First-principles data

According to r²SCAN, Y₃Ni₇B₂ (P6₃/mmc, No. 194) has an average volume per atom of 13.1 A^3/atom.